formula & symmetry & case & method & surface energy γ [J m⁻²] \\
\hline
Fe2O2(TeO3) & P21/c & (001) surface, ending in O over O and Fe & r²SCAN+U & 1.01 \\